Simulation summary

Within r2SCAN, hexagonal ReB₂ (uniaxial [0001] strain of +1%, laterally clamped) is found to have an electrical resistivity at 300 K of 6 uOhm cm.
Within PBEsol, zinc-blende ZnS in F-43m (-1.5% uniaxial strain along [111]) is found to have an arithmetic mean of the Voigt and Reuss shear moduli of 34.47 GPa, a Hill-averaged Young's modulus of 90.74 GPa, an E_strain of 1.941 meV atom⁻¹, a Hill-averaged Poisson ratio of 0.316 and a longitudinal wave velocity of the polycrystalline aggregate of 5.490 km/s. Experimentally, ZnS (F-43m) has a Young's modulus of 74 GPa (polycrystal, CVD, treated at high temperature and pressure). Experimentally, unstrained ZnS (sphalerite, F-43m) has a Poisson's ratio of 0.29 (CVD material) and a longitudinal speed of sound of 5.36 km/s. Experimentally, unstrained ZnS (β, F-43m) has a shear modulus of 31.2 GPa.